| compound | case | functional | remark | defect level (+3/+2) above E_V of a-InGaZnO₄ [eV] |
|---|---|---|---|---|
| substitutional W on the Ga site near the a-SiO₂/a-InGaZnO₄ interface, model 2 | a-InGaZnO₄ side of interface 1, d = 2.5 Å | HISS | one site in one model; the glass itself may hold the carrier; includes a wider rearrangement of the stack; the same calculation in HSE06 missed its lab check | 3.25 |